Simulation summary

interstitial H in amorphous In-Ga-Zn oxide (In:Ga:Zn = 1:1:2), mean over sites by HSE06 (remark: a learned potential made the glass; probably too shallow; leaves out levels buried in the valence band, so may be too shallow) → filled Kohn-Sham level of H relative to the conduction band minimum (charge -1) -1.99 eV
neutral Al atom interacting with a neutral K atom in vacuum, energy: CM frame, scattering: classical, potential: repulsive part, state: lowest found by scalar-relativistic r2SCAN (remark: not checked against measurements) → momentum-transfer cross section (at 100 eV) 3.36 Å², momentum-transfer cross section (at 300 eV) 1.72 Å², momentum-transfer cross section (at 1000 eV) 0.749 Å², momentum-transfer cross section (at 3000 eV) 0.315 Å²
gaseous AlCl2(NEtMe), name: dichloro(ethylmethylamido)aluminium by r2SCAN-D4//ωB97X-D3(BJ) (remark: this method's mean absolute error is over its lab check's limit) → vertical ionization energy 8.51 eV
dissociation of adsorbed CCC to adsorbed C2 and C on the Al termination of γ-TiAl(110) by rev-vdW-DF2 (remark: the surface itself rearranges; a much lower path may exist) → C-C distance in the transition state (breaking bond) 1.92 Å, magnitude of the transition state's imaginary frequency (rigid slab) 325 cm-1, net Bader charge on the adsorbate in the transition state -4.10 e, zero-point correction to the forward barrier -0.06 eV
alpha-quartz SiO2, F_O-F_O complex, lowest-energy structure taken separately for each charge by HSE06 (remark: not checked against measurements) → lowest principal value of the elastic dipole (positive if it expands the crystal) (charge 0) -4.0 eV, middle principal value of the elastic dipole (positive if it expands the crystal) (charge 0) 1.5 eV, highest principal value of the elastic dipole (positive if it expands the crystal) (charge 0) 8.4 eV
perovskite (SrTiO3)_4 containing 1 Sr-site Na and 1 O-site F, lowest-energy configuration found, relaxed at zero stress, space group Cm, pseudocubic axes a ≤ b ≤ c, single domain, clamped, 0 K by LDA (remark: the same calculation in r2SCAN+rVV10 missed its lab check; functionals disagree over twofold along one direction; the cell is polar, so this may be a frozen ferroelectric's response; omits the quantum motion that keeps real SrTiO3 non-polar) → mean static permittivity 101, static permittivity along a 82.4, static permittivity along b 153, static permittivity along c 67.0
gas-phase reaction TaH(NMe2)4 → Ta(NMe2)3 + HNMe2 by ωB97M(2)//PBE0-D3(BJ) (remark: not checked against measurements) → reaction enthalpy at 298 K 232.3 kJ/mol
monoclinic HfO2 (P21/c), Na on Hf's site by HSE06 → distance from the Na atom to its nearest neighbour, O (charge -3) 2.18 Å, displacement of the Na atom from the lattice site (charge -3) 0.06 Å